Calculated properties

At the PBEsol level, orthorhombic Hg3TeSe2 (Cmc21) shows a computed band gap of 0.00 eV.

At the HSE06 level, rhombohedral TlCaTeI (R3m) shows a computed band gap of 2.65 eV.

At the HISS+SOC level, monoclinic Bi2Ba2S5(100) surface (C2/m) (11.8 Å film) shows a computed band gap of 1.21 eV.

According to HSE06, hexagonal CuNiSr2P2 (P-6m2) has a computed band gap of 0.00 eV.

At the r2SCAN level, hexagonal CuNiSr2 (P63/mmc) shows a computed band gap of 0.00 eV.

At the r2SCAN level, the (100) surface of CsTlCu2Cl4 (I222) (14.7 Å film) shows a computed band gap of 2.93 eV.

At the HSE12s level, the (11-20) surface of Sc3Zn2Ga (P-3m1) (4.7 Å film) shows a computed band gap of 0.00 eV.

At the r2SCAN level, monoclinic Co2Cu2Lu2AsP3 (C2) shows a computed band gap of 0.00 eV.